Simulation summary

Q: What does DFT-r2SCAN give for ScAlN$_{2}$ (P4/mmm, #123) (strained +4.5% in shear between [100] and [001])?
A: The effective mass of electrons is 0.28 mₑ.

Q: What does LAK give for La$_{3}$Ti$_{2}$N$_{3}$O$_{4}$ (I$\bar{4}$m2, #119)?
A: The effective mass of electrons is 0.54 mₑ.

Q: What does rev-vdW-DF2 give for diindium pentatelluride (I4/m, #87) (remark: doubtful)?
A: The effective mass of electrons is 0.34 mₑ.

Q: What does revTPSS give for 15R-carborundum ((0001) biaxial strain, ε = +1.2%)?
A: The effective mass of electrons is 0.33 mₑ.
As measured, unstrained SiC (15R, R3m) has an electron mass of 1 m_e.

Task: estimate the PBE+D3(BJ) result for HfZrSnS$_{6}$ (P3m1, #156).
Answer: effective mass of electrons 0.54 mₑ

Task: estimate the PBE+D3(BJ) result for β-quartz silicon dioxide ((10$\bar{1}$0) biaxial strain, ε = +0.75%).
Answer: effective mass of electrons 0.52 mₑ
In the lab, SiO2 (amorphous) shows an electron mass of 0.5 m_e (film, tunnelling effective mass, thermally grown thin oxide, Fowler-Nordheim tunnelling).

Task: estimate the WC result for B$_{4}$N$_{3}$As (P$\bar{6}$m2, #187) (at the lattice parameters of B$_{4}$N$_{3}$P).
Answer: effective mass of electrons 0.10 mₑ

Q: What does GLLB-SC give for Ge$_{2}$SbAsTe$_{5}$ (P3m1, #156)?
A: The effective mass of electrons is 0.09 mₑ.

Q: What does r2SCAN+rVV10 give for ScIn$_{3}$O$_{6}$ (R3, #146) (at the lattice parameters of In$_{3}$GaO$_{6}$)?
A: The effective mass of electrons is 0.30 mₑ.

Task: estimate the PW91 result for TiSiC$_{2}$ (P3m1, #156) (remark: doubtful).
Answer: effective mass of electrons 0.88 mₑ

Task: estimate the revTPSS result for Sr2BiNbO6 (Pmm2).
Answer: effective mass of electrons 1.76 mₑ

Q: What does DFT-r2SCAN give for M'-lutetium orthotantalate (+2% [010] uniaxial strain) (remark: doubtful)?
A: The effective mass of electrons is 2.04 mₑ.